DFT results

cubic Si (#227), decohesion at a (110) layer of germanium atoms substituting for silicon, 1.19 Ge atoms/nm² (1 per 4 primitive surface cells), charge-neutral supercell, cleaved between atomic layers 1.92 Å apart
functional: DFT (r2SCAN)
remark: not checked against measurements
rigid ΔW_sep per Ge atom (doped minus pure crystal): -0.20 eV
critical cleavage stress σc for rigid separation: 25.4 GPa
peak traction change Δσ_max/σ_max,0 relative to the pure crystal: -0.7 %